Computed values

Crystal  Symmetry  Case  Theory  Result
WMo2VS8  Pmm2  +4.5% biaxial strain in the (001) plane  GFN1-xTB (tight binding)  average DOS within approximately ±0.4 eV of the Fermi level 0.492 states/eV per atom; E(ε) − E(0) 22.59 meV/atom; half-trace of the in-plane stress tensor (compression negative) 4.092 GPa
Ce2YScO6  P3m1  at 8 GPa  GGA-PBEsol  unit cell dimension a 3.640 Å; unit cell dimension c 11.17 Å; ρ 6.611 g/cm3; mean nearest-neighbour (NN) spacing 2.206 Å; minimum first-shell distance around O 2.003 Å; longest O bond length in the first coordination shell 2.974 Å